| Formula | System | Theory | Remark | Result |
|---|---|---|---|---|
| gas-phase oxidative addition of H₂ to Ru(CO)₄ to form RuH₂(CO)₄ | - | ωB97M-V//ωB97X-D3(BJ) | this method missed its lab check on transition metals' reaction enthalpies | enthalpy change of the reaction at 298 K -125.7 kJ/mol; ΔG_rxn (100 °C, 1 bar) -78.2 kJ/mol; ΔG_rxn (200 °C, 1 bar) -65.3 kJ/mol; ΔG_rxn (300 °C, 1 bar) -52.3 kJ/mol; ΔG_rxn (400 °C, 1 bar) -39.2 kJ/mol |
| a free-standing (011) film of 12 cation layers cut from polar orthorhombic (Pca21) HfO2 | polar axis c, with 1 × (OH⁻ added on the positive face and H⁺ added on the negative face) per 37 Å² cell | r2SCAN on r2SCAN+rVV10 geometries | not checked against measurements | γ_surf (mean of both faces, relative to the crystal and free H2O at 0 K) 1.25 J/m²; formation energy relative to monoclinic P21/c bulk and gas-phase H₂O at 0 K 302.3 meV per cation; energy of the uncleaved crystal above the bulk monoclinic phase (space group P21/c) 61.7 meV per cation; reaction energy relative to the bare film per pair of charges added to the surfaces, with uptake of H₂O (negative if favorable) -4.084 eV |
| Si₂₈B₆P₄O₇₅ glass (a borophosphosilicate with Si, B and P in the atomic proportions 14:3:2) | reaction Si-O + HF → Si-F + H-O of one molecule with one Si-O bond, representative scissile bond of 1.61 Å, attacked Si center 4-fold coordinated by O, departing O 2-fold by Si with a bond angle of 150° | r2SCAN on r2SCAN+rVV10 geometries | barely checked against measurements; the glass is a bond-switching model; probably about 0.2 eV too low, to judge by coupled cluster on molecules | energy of the transition state with respect to the separated reactants (free molecule and glass) 1.13 eV; energy barrier relative to the most stable pre-reaction complex at the bond 1.44 eV |
| Ir(111), with a quarter layer of O in fcc hollows (2×2) | C atom (in C5MoO5; bonded to O, and to O and Ir of the surface) of reacted Mo(CO)6 (split into C5MoO5 (on Ir and O) and CO (on Ir)), coverage 0.98 per nm² | PBEsol ΔSCF on r2SCAN+rVV10 geometries | its lab check passed, but had no case like this; other products may be lower | binding energy of the C 1s photoemission line (zero at the Fermi level, calibrated using one measured line) 286.77 eV |
| a-InZnO (In:Zn = 1:1) | In atom (bonded to 6 O; to 5 O without the defect; 3.55 Å from the defect) at an O vacancy holding one H (charge +1; as H on metal; the missing O was bonded to 4 In; nearest metals In at 2.1 Å, In at 2.1 Å, In at 2.4 Å, In at 2.5 Å and In at 3.6 Å) | LAK on r2SCAN geometries | such values missed their lab check, which had only other elements; a learned potential made the glass | C_Q (e²qQ/h) of ¹¹⁵In 168 MHz |
| amorphous SiO₂ with an OH coverage of 4.1 nm⁻² | etch step (*O)3Si(OH) + HBr(g) → (*O)3SiBr + H2O(g) (HBr replacing OH), four-coordinate silicon site, initial bond distances to oxygen 1.59, 1.61, 1.64 and 1.65 Å, 1.45 nm² cell | HSE06-D3(BJ)//r2SCAN+rVV10 | not checked against measurements; one patch of a glass that a learned potential made; one site of one small amorphous model; the surface is metastable, as it has a lower form | adsorption energy of the reactant in the initial state, negative when bound -0.48 eV; energy of the separated products relative to the separated reactants 0.55 eV; energy change from the separated reactants to the products as adsorbed, desorption not included 0.31 eV; reaction energy of the product desorption step 0.23 eV |
| splitting of an adsorbed H₂ molecule into 2 H adatoms on Pt(111) | - | harmonic transition-state theory on RPBE//rev-vdW-DF2 | the path may rise further; probably too high; it probably has a faster way to split; only an estimate, as no saddle converged | log10(kf/s⁻¹) at 200 °C 10.9; log10(kf/s⁻¹) at 300 °C 11.1; log10(kf/s⁻¹) at 400 °C 11.2; base-10 logarithm of the per-site reverse rate constant in s⁻¹ at 300 °C and unit coverages 7.9; reactive sticking coefficient at 300 °C (log10) -1.4 |
| gas-phase ion-pair formation e⁻ + SnEt2Cl2 → SnEt2Cl⁺ + Cl⁻ + e⁻ | - | PBE0-D3(BJ)//ωB97X-D3(BJ) | not checked against measurements | thermochemical onset at 0 K 7.22 eV |
| clean Ge-terminated Si(001)-(2×1) | reaction GeH4(g) → GeH3* + H* (dissociative adsorption) at the two atoms of one dimer (bare Ge and bare Ge), surface cell area 2.36 nm² | r2SCAN+rVV10 | - | d(Ge-Ge) of the new bond, product 2.41 Å; length of the newly formed H-Ge bond in the product 1.54 Å |
| extra Zn atom in fluorosilicate glass (SiOF) with 7% F | EF at midgap | DD-PBE0 on r2SCAN geometries | not checked against measurements; the glass is a bond-switching model; no lower charge was tried | charge state with the lowest formation energy 0.00 e |
| Mg-substituted InAs (F-43m, 3.7% Mg occupancy on the In site, 6.6×10²⁰ cm⁻³) | ordered neutral dopants, r2SCAN+rVV10 lattice parameters of the pristine host, spin-orbit coupling neglected | LAK on r2SCAN geometries | the same calculation in HSE06 missed its lab check | calculated change in Eg on adding as many holes to the undoped host in jellium 0.005 eV; shift of the absorption edge to higher energy in the dopant-free host with the same number of holes in jellium 0.387 eV; optical effective mass m*_opt of the dopant-free host with as many holes and a uniform neutralizing background 0.497 mₑ; unscreened plasma energy of the pristine host with as many holes and a uniform compensating background charge 1.35 eV |
| bare Cu(111) | reaction C2H3O2* → C2H3O* + O* at a full inhibitor layer of acetic acid (bound by AcOH → C2H3O2* + ½ H2; 6.7 per nm²), 1.48 nm² cell | RPBE//r2SCAN+rVV10 | r2SCAN+rVV10 missed its lab check on layers' densities and losses | ΔE‡ 2.72 eV |
| bare Ru(0001) slab | (tert-butylimido)tris(dimethylamido)tantalum adsorbed on a full inhibitor layer of (dimethylamino)trimethylsilane (bound by SiMe3(NMe2) → SiC5H14N* + ½ H2; 1.9 per nm²), 1.57 nm² surface unit cell | optB88-vdW//r2SCAN+rVV10 | not checked against measurements | energy of molecular adsorption, with negative values meaning bound -0.66 eV |
| Ru(0001)/w-Al₀.₆₇Sc₀.₃₃N(0001)/Ru(0001) junction in short circuit | 8 cation planes thick, ordered alloy with zigzag chains of the rarer cation, hcp Ru strained to fit the film, abrupt single-domain model, planes counted from the interface that the polarization points away from | r2SCAN+rVV10 | not checked against measurements | mean cation Bader charge q_Bader in cation plane 1 2.20 e; mean cation Bader charge q_Bader in cation plane 2 2.23 e; mean cation Bader charge q_Bader in cation plane 3 2.23 e; mean cation Bader charge q_Bader in cation plane 4 2.23 e; mean cation Bader charge q_Bader in cation plane 5 2.23 e; mean cation Bader charge q_Bader in cation plane 6 2.23 e |
| nitrided SiO2 on the polar faces of 4H-SiC | O vacancy (charge 0; 4.6 Å into the amorphous SiO2 from the interface at the Si face (0001) of 4H-SiC; nearest its centre are Si at 1.3 Å, Si at 1.3 Å and O at 2.4 Å) in a stack | PBEsol on HSE06 geometries | atoms' shifts narrowly missed their lab check; one small model of the interface | initial-state O 1s XPS shift produced by the defect at a single atomic site 3.1 Å from its center 0.07 eV; initial-state O 1s XPS shift produced by the defect at a single atomic site 3.3 Å from its center -0.06 eV; initial-state Si 2p XPS shift produced by the defect at a single atomic site 3.4 Å from its center 0.00 eV; initial-state O 1s XPS shift produced by the defect at a single atomic site 3.5 Å from its center 0.03 eV; initial-state Si 2p XPS shift produced by the defect at a single atomic site 3.7 Å from its center 0.03 eV; initial-state N 1s XPS shift produced by the defect at a single atomic site 3.8 Å from its center -0.03 eV |
| gas-phase formation of Al(SiHCl₂)(CH₃)₂ and CH₄ from Al(CH₃)₃ and SiH₂Cl₂ by silylation | - | ωB97M-V//ωB97X-D3(BJ) | not checked against measurements | enthalpy of the singlet transition state relative to the separated reactants at 298 K 128.7 kJ/mol |